Simulation summary

Q: What does DFT (r2SCAN) give for BaB<sub>2</sub>C<sub>5</sub>H<sub>2</sub> (C2/m)?
A: The magnetic moment is 0.00 μB per atom.

Task: estimate the DFT (r2SCAN) result for a neutral Ge vacancy in Ca2SnGe3O9 (P-1) (Ge-rich).
Answer: formation energy 4.47 eV

Q: What does r2SCAN+rVV10 give for Ca<sub>3</sub>Pb<sub>4</sub>S<sub>7</sub> (C2/m)?
A: The formation energy is -1.43 eV per atom.

Q: What does r2SCAN+rVV10 give for ordered Ta<sub>1.5</sub>Nb<sub>0.5</sub>S<sub>3</sub> (P6<sub>3</sub>22)?
A: The density is 7.56 g/cm³, the energy above competing phases is -24 meV/atom and the cohesive energy is 6.33 eV/atom.

Task: estimate the DFT (r2SCAN) result for GaMnO<sub>3</sub> (C2/m).
Answer: formation energy -2.04 eV per atom

Task: estimate the DFT (r2SCAN) result for B<sub>32</sub>CsLi<sub>6</sub>Ti<sub>12</sub> (P6/mmm).
Answer: bulk modulus 91 GPa

Task: estimate the hybrid DFT (HSE06) result for BiInLa<sub>2</sub>N<sub>2</sub> (P6<sub>3</sub>mc).
Answer: volume 24.7 Å³ per atom

Q: What does DFT (r2SCAN) give for the Ga<sub>3</sub>O<sub>7</sub>P(11-23) surface (R3m) (remark: may be polar)?
A: The surface energy is 1.41 J/m².

Task: estimate the DFT (r2SCAN) result for La<sub>2</sub>O<sub>9</sub>Ti<sub>3</sub> (Imma).
Answer: formation energy -3.56 eV per atom

Q: What does r2SCAN+rVV10 give for Cl<sub>2</sub>Cu<sub>2</sub>Pt<sub>2</sub>Sb<sub>4</sub>Sr<sub>5</sub> (R-3m)?
A: The density is 6.29 g/cm³, the cohesive energy is 4.26 eV/atom and the states at Fermi level is 0.323 per eV per atom.

Task: estimate the hybrid DFT (HSE06) result for NaBaGeTaO6 (F-43m).
Answer: magnetic moment 0.00 μB per atom

Q: What does RPBE give for the Mg<sub>2</sub>Pd<sub>5</sub>Si(001) surface (Pbam)?
A: The adsorption energy of H by RPBE is -0.24 eV.

Task: estimate the r2SCAN+D3 result for Rh2Pt3Bi2Sb4 (P-3m1).
Answer: density 11.84 g/cm³, energy above competing phases 86 meV/atom and states at Fermi level 0.50 per eV per atom

Task: estimate the learned potential, on a structure that it relaxed and DFT didn't result for the (001) surface of Ta8W7Au6 (Fmmm).
Answer: adsorption energy of H by a learned potential, on a structure that it relaxed and DFT didn't -0.04 eV

Task: estimate the hybrid DFT (HSE06) result for Ca7Pb2Ge7F48 (P1).
Answer: calculated band gap with spin-orbit coupling 4.89 eV

Q: What does DFT (r2SCAN) give for Ni<sub>2</sub>RhSi<sub>6</sub> (Cmmm)?
A: The magnetic moment is 0.00 μB per atom.